Calculated properties

Cd₃ZnSe₂Te₂ (space group Cm), -1% uniaxial strain along [001]; DFT-PBE; calculated minimum vertical band gap 0.439 eV